{"formula": "Ir(211): cyclo[CH(O)CHCH2CHCHCH]* → cyclo[CCH(O)CHCH2CHCH]* + H*", "xc": "optB88-vdW//rev-vdW-DF2", "remark": "not checked against measurements", "energy of reaction with all species adsorbed separately [eV]": 0.22}
{"formula": "bare ruthenium(0001)", "case": "reaction Ti(NMe2)4 → C8H23N4Ti* + H* (by C-H scission; Ti(NMe2)4 = tetrakis(dimethylamido)titanium) at a full inhibitor layer of acetic acid (bound by AcOH → C2H3O2* + ½ H2; 7.6 per nm²), less one molecule per cell,, 1.57 nm² cell", "xc": "optB88-vdW//r²SCAN+rVV10", "remark": "not checked against measurements; a product has no bond to the surface, and might desorb", "ΔE, separated reactants → adsorbed products [eV]": 0.05}
{"formula": "OH-terminated wz-CoO(0001), 5.7 bridge-bonded OH per nm², a model for cobalt's native oxide", "case": "reaction HfCl4 → HfCl3* + Cl* at a full inhibitor layer of acetic acid (bound by AcOH + OH* → C2H3O2* + H2O; 5.7 per nm²), 1.40 nm² cell", "xc": "optB88-vdW//r²SCAN+rVV10", "remark": "not checked against measurements; in the adsorbed product the ligand only bridges to the surface; this method nearly closes the oxide's gap", "ΔE, separated reactants → adsorbed products [eV]": 0.50}
{"formula": "clean (100)-oriented TiN surface", "case": "reaction [C4H9S]* + WF6 → F* + [C4H9S]WF5 at a full inhibitor layer of butanethiol (bound by BuSH → C4H9S* + ½ H2; 5.6 per nm²), 1.78 nm² cell", "xc": "r²SCAN+rVV10", "remark": "not checked against measurements; in the adsorbed product the ligand only bridges to the surface; other bonds change too; the reference layer relaxed to a lower form", "ΔE, separated reactants → adsorbed products [eV]": 0.54}
{"formula": "single-silanol-terminated (101) surface of α-cristobalite SiO2 with a hydroxyl density of 4.9 nm⁻²", "case": "etch step (*NH)(*O)2SiF + HF(g) + NH3(g) → (*NH)(*O)SiF2 + *OH + NH3(g) (HF breaking the Si-O back bond, with NH3 as the proton's relay; NH in place of one of the site's O neighbours), 1.63 nm² cell", "xc": "HSE06-D3(BJ)//r²SCAN+rVV10 with a CCSD(T) cluster correction", "remark": "not checked against measurements", "ΣE(isolated products) − ΣE(isolated reactants) [eV]": 0.27, "ΔE_rxn from isolated reactants to adsorbed products (before desorption) [eV]": -0.23}
{"formula": "*CH3CHCHC(CH3)O → *CH3CCHC(CH3)O + *H on the Al/Ir-terminated IrAl(110) facet", "xc": "RPBE//rev-vdW-DF2", "remark": "not checked against measurements", "energy of reaction with all species adsorbed separately [eV]": -0.14}
{"formula": "reaction Mo((CH3)3CN)(N(CH3)2)* → Mo(N(CH3)2)* + (CH3)3CN* on Si-terminated Mo5Si3(110)", "xc": "r²SCAN+rVV10//rev-vdW-DF2", "remark": "this method puts whole depositions too far uphill; a ligand is bound by another atom than usual", "energy of reaction with all species adsorbed separately [eV]": -0.02}
{"formula": "amorphous-phase HfO2", "case": "reaction Hf-O + HF → Hf-F + H-O of one molecule with one Hf-O bond, at one 1.92 Å bond picked for a low transition state and for a low product, with the attacked Hf bonded to 7 O, and the leaving O to 2 Hf at an angle of 113° to the bond", "xc": "r²SCAN+rVV10", "remark": "this method missed its lab check on reaction energies; a learned potential made the glass; other bonds change too; the search is unsure in glasses with a metal; the molecule falls apart with no barrier; the attacked bond doesn't fully break", "reaction energy relative to the gas-phase molecule and the pristine glass (negative = exothermic) [eV]": -1.73}
{"formula": "mono-H-terminated Si(100)-(2×1) (one H bonded to each dimer atom)", "case": "etch step H(g) → H (on its neighbour Si), with none of the surface's bonds parted (the first reaction of H• near the Si-Si back bond of (*Si)2SiH2; once the site has reacted with 1 H2), 1.18 nm² cell", "xc": "r²SCAN+rVV10", "remark": "not checked against measurements", "E(product) − E(separated reactants) [eV]": -0.81}
{"formula": "AlN(10-10) with NH2 on every surface Al and H on every surface N, one per atom", "case": "reaction N-H* + AlMe3 → N-AlMe2* + CH4 (first ligand exchange), 0.93 nm² cell", "xc": "rev-vdW-DF2//r²SCAN+rVV10", "remark": "not checked against measurements; other bonds change too", "energy change on going from the separated reactants to the separated products [eV]": -1.17, "energy of reaction from isolated reactants to adsorbed products, before any product desorbs [eV]": -1.06}
{"formula": "otherwise H-covered 4H-SiC(0001)", "case": "reaction SiH2(g) → SiH2* (addition to dangling bonds; the Si atom bridges the two sites) at two neighbouring top atoms (bare Si and bare Si), 0.98 nm² cell", "xc": "HSE06-D3(BJ)//r²SCAN+rVV10", "remark": "not checked against measurements; a structure isn't fully relaxed; its electronic state is in doubt", "energy of the product relative to the separated reactants [eV]": -4.60}
{"formula": "the reaction SiH2N(C(CH3)(NCH3))(CH3)* → SiHN(C(CH3)(NCH3))(CH3)* + H* on Ni(111)", "xc": "optB88-vdW//rev-vdW-DF2", "remark": "not checked against measurements", "energy of reaction with all species adsorbed separately [eV]": -0.24}
{"formula": "bare W(110)", "case": "reaction MoCl5 → MoCl4* + Cl* at a full inhibitor layer of HCOOH (bound by HCOOH → CHO2* + ½ H2; 7.4 per nm²), 1.48 nm² cell", "xc": "optB88-vdW//r²SCAN+rVV10", "remark": "not checked against measurements; the inhibitors move aside, over an unknown barrier", "ΔE, separated reactants → adsorbed products [eV]": -1.26}
{"formula": "hydrogenated amorphous silicon carbonitride (a-SiCN:H, 39 at.% H, Si36N22C28H54 cell)", "case": "reaction Si-N + H2S → Si-SH + H-N of one molecule with one Si-N bond, at one 1.71 Å bond picked for a low transition state, with the attacked Si bonded to 4 N, and the leaving N to 1 H and 2 Si at angles of 112° and 127° to the bond", "xc": "r²SCAN on r²SCAN+rVV10 geometries", "remark": "the same calculation in r2SCAN+rVV10 missed its lab check on reaction energies; the glass is a bond-switching model; the attacked bond doesn't fully break; the product is barely a minimum", "reaction energy relative to the gas-phase molecule and the pristine glass (negative = exothermic) [eV]": 0.46}
{"formula": "porous organosilicate glass (SiCOH) with a CH3:Si ratio of 2:3 (Si27C18O45H54 model)", "case": "reaction Si-O + H2 → Si-H + H-O of one molecule with one Si-O bond, at one 1.62 Å bond picked as typical, with the attacked Si bonded to 3 O and 1 C, and the leaving O to 2 Si at an angle of 139° to the bond", "xc": "r²SCAN+rVV10", "remark": "this method missed its lab check on reaction energies; the glass is a bond-switching model", "reaction energy relative to the gas-phase molecule and the pristine glass (negative = exothermic) [eV]": 1.29}
{"formula": "CHCCHCC(a) → CHCC(a) + CHC(a), CoAl(110), Al/Co termination", "xc": "RPBE//rev-vdW-DF2", "remark": "not checked against measurements", "energy of reaction with all species adsorbed separately [eV]": 0.99}